- Mo-doped Cu Σ5 (310)[001] symmetric tilt grain boundary (fcc), solute concentration at the boundary of 1 atom/0.81 nm²: r2SCAN (remark: not checked against measurements) solute energy at the most stable free-surface site on either side of the fracture, relative to substitutional solution in bulk Cu (negative = segregates) -0.39 eV